Calculated properties

When the (111) surface plane of AuBi₂ (space group Fm3̄m) (16.4 Å film) is calculated with r²SCAN+D4 (remark: doubtful), the density of states within about 0.2 eV of the Fermi level is 0.456 states/eV per atom. We ran LDA on HfCoGa (space group P6̄2m) and found that its density of states within about 0.2 eV of the Fermi level is 0.685 states/eV per atom. We ran GGA-PBEsol on the (100) surface plane of HfVO₄ (space group Cmmm) (13.1 Å film) and found that its density of states within about 0.2 eV of the Fermi level is 0.185 states/eV per atom, its spin polarisation near the Fermi level is 99.97 % and its largest spin moment on one atom is 1.047 μB. When the (100) surface plane of Au₃Bi (space group Pmmn) (7.0 Å film) is calculated with PBE+D4, the density of states within about 0.2 eV of the Fermi level is 0.441 states/eV per atom. We ran GGA-PBEsol on the (101̄0) surface plane of In₃AsSb₂ (space group P3̄m1) (14.2 Å film) (remark: doubtful) and found that its density of states within about 0.2 eV of the Fermi level is 0.493 states/eV per atom. When VWSi₄ (space group Cmmm) is calculated with optB88-vdW, the density of states within about 0.2 eV of the Fermi level is 0.325 states/eV per atom. When a (110) film of CoTi (about 8 Å thick) is calculated with revPBE, the density of states within about 0.2 eV of the Fermi level is 0.789 states/eV per atom, the spin polarisation near the Fermi level is 24.66 % and the largest spin moment on one atom is 0.683 μB. When the (110) surface plane of full-Heusler TiRu₂Al (8.5 Å film) is calculated with GGA-PBE, the density of states within about 0.2 eV of the Fermi level is 0.687 states/eV per atom.